Simulation summary

crystal & space group & system & theory & remark & result \\
\hline
rhombohedral Sr3ScRhO6 & R-3c, no. 167 & - & HLE16 & - & theoretical widest gap near the Fermi level 2.259 eV; theoretical gap between filled and empty levels 2.259 eV \\
monoclinic SnTe2 & C2/m, no. 12 & bismuth atom occupying a tellurium lattice site (Bi_Te), substituted fraction x = 1/16 & HSE03 & - & density of states within about 0.4 eV of the Fermi level 0.540 states/eV per atom \\
orthorhombic Ti6WIr5 (010) surface & Cmmm, no. 65 & d_slab = 12.9 Å & SOGGA & doubtful: it includes the strain energy of another functional's geometry & surface energy 2.41 J/m2 \\
rock salt InSe & - & - & DFT-PBEsol & - & density of states within about 0.4 eV of the Fermi level 0.437 states/eV per atom \\
cubic ZrB12 & Fm-3m, no. 225 & - & DFT (r2SCAN) & - & density of states within about 0.4 eV of the Fermi level 0.096 states/eV per atom \\
cubic CaCu3Ir4O12 & Im-3, no. 204 & iron atom occupying a copper lattice site (Fe_Cu), substituted fraction x = 1/6 & DFT-PBEsol & - & spin polarisation near the Fermi level -7.92 %; net spin moment of the cell 2.149 μB; largest spin moment on one atom 2.279 μB \\
trigonal NbWSi2C4 (11-20) surface & P3m1, no. 156 & d_slab = 6.3 Å & HISS & doubtful: it includes the strain energy of another functional's geometry & surface energy 1.99 J/m2 \\
B2 CoGa & Pm-3m & As substituting for Co, 1 in 16 & MS-PBEl & - & density of states within about 0.4 eV of the Fermi level 0.402 states/eV per atom; spin polarisation near the Fermi level 11.94 %; net spin moment of the cell 10.18 μB; largest spin moment on one atom 0.978 μB \\